Computed values

hexagonal Y₁₀Sn₃Sb₃ [P6̄2m, No. 189], (101̄1) slab, Sb-terminated, with Y beneath and, on the other side, terminated by 2 Y, with Sn beneath by r2SCAN -> average surface energy of the two slab faces 1.13 J m⁻², tensile surface stress averaged over both faces and all in-plane directions 1.1 N/m